Simulation summary

Compound	Symmetry	Case	Method	Remark	²⁹Si a_iso [MHz]	²⁹Si dipolar hyperfine coupling T (A∥ = a_iso + 2T) [MHz]
diamond cubic Si	-	substitutional Ge atom adjacent to a Fe interstitial, charge +1, spin 3/2, about Cs symmetry, nucleus: Si with 4 Si at 2.36 to 2.42 Å and 1 Fe at 2.71 Å, 2.71 Å from the atom with the most spin, mean of 2 alike	r2SCAN on HSE06 geometries	the isotropic part lacks core polarization	-6.51	-1.14
4H-SiC	P63mc	P replacing Si adjacent to a N interstitial, 4H polytype, charge +1, spin 1/2, on the quasi-cubic site of Si, about C1 symmetry, nucleus: Si with 4 C at 1.82 to 1.89 Å, 1.82 Å from the atom with the most spin	r2SCAN on HSE06 geometries	the isotropic part lacks core polarization	33.9	1.36
beta-Si3N4	P63/m	Ta interstitial, charge +1, spin 1, about S6 symmetry, nucleus: Si with 4 N at 1.71 to 1.77 Å, 2.82 Å from the atom with the most spin, mean of 6 alike	HSE06 hybrid DFT	the isotropic part lacks core polarization	0.73	-0.48